First-principles data

With r2SCAN+rVV10, we obtain for NiMnF8 in Imm2 a magnetic moment per atom of 0.00 Bohr magnetons per atom.
With r2SCAN+U, we obtain for CrGa3O6 in P-4m2, No. 115 an enthalpy of formation of -2.21 eV atom⁻¹.
Calculations on an Ac2NTe(100) slab in P4/nmm, No. 129 with r²SCAN yield a WF of 2.51 eV.
Calculations on ordered Sr0.5Ca0.5O2 in C2, No. 5 with r2SCANh yield an average volume per atom of 13.8 Å³/atom.
With r2SCAN+rVV10, we obtain for As7BaCs7S16Si in P1, No. 1 an average volume per atom of 29.9 Å³/atom.
Calculations on a B4LaW4(130) slab in P42/n, No. 86 with r²SCAN yield a WF of 4.08 eV.
Calculations on Ni3P12Si in R-3, No. 148 with r²SCAN yield a modulus of elasticity in shear of 84 GPa and an E-modulus of 203 GPa.
With r²SCAN, we obtain for Tl2TeO6 in P321 an average volume per atom of 13.4 Å³/atom.
With r²SCAN, we obtain for Ba3BiGe3O14RbZn2 in P21, No. 4 an average volume per atom of 17.1 Å³/atom.
Calculations on the (001) surface of TiTa2O7 in P-1 with r²SCAN yield a surface energy of 0.70 J/m2.
Calculations on AgAs2LiMg2 in I-42d, No. 122 with r2SCAN+rVV10 yield a ρ_calc of 4.38 g/cc, a decomposition energy ΔE_d (compound minus competing phases) of 35 meV atom⁻¹ and a cohesion energy of 3.05 eV atom⁻¹.
With r²SCAN, we obtain for NbO4Ti in Aem2, No. 39 a magnetic moment per atom of 0.00 Bohr magnetons per atom.